DFT results

GeO2 glass, one N2 molecule, at one cell's bottleneck, in a ring of 8 Ge and 8 O atoms, centred 2.1 Å from the nearest atom of the undisturbed glass, closest contact N to O 2.56 Å, at the transition state
functional: r²SCAN+rVV10
remark: a learned potential made the glass; the top is approximate, as no saddle converged
ω_harm of the guest (highest mode, fixed host): 2500 cm^-1
2nd highest guest harmonic frequency in the frozen-host approximation: 250 cm^-1
rigid-host harmonic frequency ω of guest mode 3 (in descending order of frequency): 210 cm^-1
4th highest harmonic frequency of the guest (host atoms fixed): 200 cm^-1
5th highest harmonic frequency of the guest (host atoms fixed): 170 cm^-1

borosilicate glass (Si30B8O72 model, Si:B = 15:4), one NH3 molecule, most stable site in a single supercell, center 2.09 Å from the nearest unperturbed host atom, shortest guest–host distance d(N–B) = 1.65 Å, static
functional: r²SCAN+rVV10
remark: the glass is a bond-switching model
7th highest harmonic frequency of the guest (host atoms fixed): 880 cm^-1
8th highest harmonic frequency of the guest (host atoms fixed): 840 cm^-1
9th highest harmonic frequency of the guest (host atoms fixed): 480 cm^-1
10th highest harmonic frequency of the guest (host atoms fixed): 290 cm^-1
11th highest harmonic frequency of the guest (host atoms fixed): 250 cm^-1
12th highest harmonic frequency of the guest (host atoms fixed): 210 cm^-1

As2Se3 glass, one CO2 molecule, single-cell bottleneck, center-to-nearest-atom distance 1.62 Å in the pristine glass, closest approach 3.04 Å between O and Se, evaluated at the transition state
functional: r²SCAN+rVV10
remark: a learned potential made the glass
ω_harm of the guest (highest mode, fixed host): 2390 cm^-1
2nd highest guest harmonic frequency in the frozen-host approximation: 1340 cm^-1
rigid-host harmonic frequency ω of guest mode 3 (in descending order of frequency): 600 cm^-1
4th highest harmonic frequency of the guest (host atoms fixed): 580 cm^-1
5th highest harmonic frequency of the guest (host atoms fixed): 170 cm^-1
6th highest harmonic frequency of the guest (host atoms fixed): 120 cm^-1

TiSi2O6 glass, one HCl molecule, most stable site in a single supercell, center 2.96 Å from the nearest unperturbed host atom, shortest guest–host distance d(H–O) = 2.02 Å, static
functional: r²SCAN+rVV10
remark: a learned potential made the glass; for the intact gas, which may also react with the glass
ω_harm of the guest (highest mode, fixed host): 2800 cm^-1
2nd highest guest harmonic frequency in the frozen-host approximation: 410 cm^-1
rigid-host harmonic frequency ω of guest mode 3 (in descending order of frequency): 340 cm^-1
4th highest harmonic frequency of the guest (host atoms fixed): 110 cm^-1
5th highest harmonic frequency of the guest (host atoms fixed): 80 cm^-1
6th highest harmonic frequency of the guest (host atoms fixed): 40 cm^-1

amorphous ZrSiO4, one H2O molecule, at one cell's lowest site, centred 2.42 Å from the nearest atom of the undisturbed glass, closest contact H to O 1.60 Å, at rest
functional: r²SCAN+rVV10
remark: a learned potential made the glass; bonds of the glass change; for the intact gas, which may also react with the glass
7th highest harmonic frequency of the guest (host atoms fixed): 440 cm^-1
8th highest harmonic frequency of the guest (host atoms fixed): 310 cm^-1
9th highest harmonic frequency of the guest (host atoms fixed): 200 cm^-1

MgSiO3 glass, one Ne atom, at one cell's bottleneck, in a ring of 3 Mg, 3 Si and 6 O atoms, centred 1.6 Å from the nearest atom of the undisturbed glass, closest contact Ne to Mg 2.13 Å, at the transition state
functional: r²SCAN+rVV10
remark: a learned potential made the glass
ω_harm of the guest (highest mode, fixed host): 430 cm^-1
2nd highest guest harmonic frequency in the frozen-host approximation: 260 cm^-1

Sc2O3 glass, one He atom, at one cell's bottleneck, in a ring of 3 Sc and 3 O atoms, centred 1.82 Å from the nearest atom of the undisturbed glass, closest contact He to Sc 1.92 Å, at the transition state
functional: r²SCAN+rVV10
remark: a learned potential made the glass
ω_harm of the guest (highest mode, fixed host): 900 cm^-1
2nd highest guest harmonic frequency in the frozen-host approximation: 690 cm^-1

amorphous Hf2Si2O5N2, one He atom, at one cell's lowest site, centred 2.69 Å from the nearest atom of the undisturbed glass, closest contact He to O 2.70 Å, at rest
functional: r²SCAN+rVV10
remark: a learned potential made the glass
ω_harm of the guest (highest mode, fixed host): 210 cm^-1
2nd highest guest harmonic frequency in the frozen-host approximation: 150 cm^-1
rigid-host harmonic frequency ω of guest mode 3 (in descending order of frequency): 120 cm^-1

Ta2O5 glass, one triplet O2 molecule, most favorable site in one cell, center to nearest glass atom 3.24 Å before insertion, shortest contact after insertion 2.95 Å for O–O, no thermal motion
functional: r²SCAN+rVV10
remark: a learned potential made the glass; the search can miss sites where the gas takes an electron or reacts
ω_harm of the guest (highest mode, fixed host): 1630 cm^-1
2nd highest guest harmonic frequency in the frozen-host approximation: 100 cm^-1
rigid-host harmonic frequency ω of guest mode 3 (in descending order of frequency): 80 cm^-1
4th highest harmonic frequency of the guest (host atoms fixed): 70 cm^-1
5th highest harmonic frequency of the guest (host atoms fixed): 60 cm^-1
6th highest harmonic frequency of the guest (host atoms fixed): 40 cm^-1

non-crystalline SiBCN with 8 atom % H (represented by Si28B24N54C8H10), one Xe atom, single-cell bottleneck, center-to-nearest-atom distance 1.73 Å in the pristine glass, closest approach 2.35 Å between Xe and H, evaluated at the transition state
functional: r²SCAN+rVV10
remark: the glass is a bond-switching model; bonds of the glass change; what the saddle joins is unconfirmed; a structure isn't fully relaxed; the barrier is only a lower bound for its path; one of the path's saddles is unconfirmed, so the barrier may be too low
ω_harm of the guest (highest mode, fixed host): 140 cm^-1
2nd highest guest harmonic frequency in the frozen-host approximation: 110 cm^-1

LaAlO3 glass, one Kr atom, most stable site in a single supercell, center 2.18 Å from the nearest unperturbed host atom, shortest guest–host distance d(Kr–O) = 2.83 Å, static
functional: r²SCAN+rVV10
remark: a learned potential made the glass; bonds of the glass change; the energy may include a settling of the glass
ω_harm of the guest (highest mode, fixed host): 160 cm^-1
2nd highest guest harmonic frequency in the frozen-host approximation: 110 cm^-1
rigid-host harmonic frequency ω of guest mode 3 (in descending order of frequency): 100 cm^-1

hydrogenated amorphous Si network (H12Si108) in which 10% of the atoms are H, one Xe atom, most stable site in a single supercell, center 2.55 Å from the nearest unperturbed host atom, shortest guest–host distance d(Xe–H) = 2.72 Å, static
functional: r²SCAN+rVV10
remark: a learned potential made the glass
ω_harm of the guest (highest mode, fixed host): 80 cm^-1
2nd highest guest harmonic frequency in the frozen-host approximation: 60 cm^-1
rigid-host harmonic frequency ω of guest mode 3 (in descending order of frequency): 40 cm^-1

GeS2 glass, one CH4 molecule, most stable site in a single supercell, center 3.13 Å from the nearest unperturbed host atom, shortest guest–host distance d(H–S) = 2.91 Å, static
functional: r²SCAN+rVV10
remark: a learned potential made the glass
7th highest harmonic frequency of the guest (host atoms fixed): 1310 cm^-1
8th highest harmonic frequency of the guest (host atoms fixed): 1300 cm^-1
9th highest harmonic frequency of the guest (host atoms fixed): 1290 cm^-1
10th highest harmonic frequency of the guest (host atoms fixed): 260 cm^-1
11th highest harmonic frequency of the guest (host atoms fixed): 180 cm^-1
12th highest harmonic frequency of the guest (host atoms fixed): 150 cm^-1

GeSe glass, one N2 molecule, at one cell's bottleneck, in a ring of 9 Ge and 6 Se atoms, centred 2.09 Å from the nearest atom of the undisturbed glass, closest contact N to Ge 2.50 Å, at the transition state
functional: r²SCAN+rVV10
remark: a learned potential made the glass; a lower path may be missing; the top is approximate, as no saddle converged
ω_harm of the guest (highest mode, fixed host): 2290 cm^-1
2nd highest guest harmonic frequency in the frozen-host approximation: 290 cm^-1
rigid-host harmonic frequency ω of guest mode 3 (in descending order of frequency): 200 cm^-1
4th highest harmonic frequency of the guest (host atoms fixed): 200 cm^-1
5th highest harmonic frequency of the guest (host atoms fixed): 160 cm^-1

GeSe2 glass, one NH3 molecule, most stable site in a single supercell, center 3.22 Å from the nearest unperturbed host atom, shortest guest–host distance d(N–Ge) = 2.15 Å, static
functional: r²SCAN+rVV10
remark: a learned potential made the glass; bonds of the glass change
ω_harm of the guest (highest mode, fixed host): 3460 cm^-1
2nd highest guest harmonic frequency in the frozen-host approximation: 3360 cm^-1
rigid-host harmonic frequency ω of guest mode 3 (in descending order of frequency): 3280 cm^-1
4th highest harmonic frequency of the guest (host atoms fixed): 1610 cm^-1
5th highest harmonic frequency of the guest (host atoms fixed): 1590 cm^-1
6th highest harmonic frequency of the guest (host atoms fixed): 1230 cm^-1

SiOₓ (amorphous, x = 1.5, cell formula Si44O66), one NH3 molecule, most stable site in a single supercell, center 2.47 Å from the nearest unperturbed host atom, shortest guest–host distance d(N–Si) = 2.18 Å, static
functional: r²SCAN+rVV10
remark: the glass is a bond-switching model
ω_harm of the guest (highest mode, fixed host): 3520 cm^-1
2nd highest guest harmonic frequency in the frozen-host approximation: 3510 cm^-1
rigid-host harmonic frequency ω of guest mode 3 (in descending order of frequency): 3400 cm^-1
4th highest harmonic frequency of the guest (host atoms fixed): 1630 cm^-1
5th highest harmonic frequency of the guest (host atoms fixed): 1620 cm^-1
6th highest harmonic frequency of the guest (host atoms fixed): 1260 cm^-1

Ga2O3 glass, one triplet O2 molecule, at one cell's bottleneck, in a ring of 5 Ga and 5 O atoms, centred 1.66 Å from the nearest atom of the undisturbed glass, closest contact O to Ga 2.28 Å, at the transition state
functional: r²SCAN+rVV10
remark: a learned potential made the glass; bonds of the glass change; the search can miss sites where the gas takes an electron or reacts; a lower path may be missing
ω_harm of the guest (highest mode, fixed host): 1410 cm^-1
2nd highest guest harmonic frequency in the frozen-host approximation: 320 cm^-1
rigid-host harmonic frequency ω of guest mode 3 (in descending order of frequency): 320 cm^-1
4th highest harmonic frequency of the guest (host atoms fixed): 240 cm^-1
5th highest harmonic frequency of the guest (host atoms fixed): 220 cm^-1

SiOₓ (amorphous, x = 1.75, cell formula Si40O70), one triplet O2 molecule, most favorable site in one cell, center to nearest glass atom 3.19 Å before insertion, shortest contact after insertion 3.10 Å for O–O, no thermal motion
functional: r²SCAN+rVV10
remark: the glass is a bond-switching model; the search can miss sites where the gas takes an electron or reacts
ω_harm of the guest (highest mode, fixed host): 1630 cm^-1
2nd highest guest harmonic frequency in the frozen-host approximation: 100 cm^-1
rigid-host harmonic frequency ω of guest mode 3 (in descending order of frequency): 80 cm^-1
4th highest harmonic frequency of the guest (host atoms fixed): 60 cm^-1
5th highest harmonic frequency of the guest (host atoms fixed): 50 cm^-1
6th highest harmonic frequency of the guest (host atoms fixed): 40 cm^-1